Simulation summary

Within r2SCAN meta-GGA, CrAgAl$_2$ in P4/nmm is found to have a ρ of 5.97 g cm⁻³, an energy above the convex hull of competing phases of 79 meV/atom, a cohesive energy of 3.47 eV per atom and a density of states at the Fermi level of 0.28 per eV per atom.
Within DFT (PBEsol), K2Nb4O11 in P1 is found to have a shear modulus of 62 GPa and an elastic modulus of 161 GPa.
Ti$_2$Ni$_3$Bi$_3$ in P$\bar{3}$1m was studied in r2SCAN+rVV10, where its formation enthalpy equals -0.21 eV per atom.
LaGeP$_2$ in P1 was studied in r2SCAN+rVV10, where its ρ equals 5.00 g cm⁻³, its energy above the convex hull of competing phases equals 46 meV/atom, its cohesive energy equals 4.76 eV per atom and its density of states at the Fermi level equals 0.01 per eV per atom.